Computed values

We ran r2SCAN on F₆Mg₂Zn in P321 and found that its bulk modulus B0 is 102 GPa.
When Cl₅CuLi₄ in I4/mmm is calculated with r2SCAN+rVV10, averaged at 300 K, the average effective mass of holes is 0.99 m_0.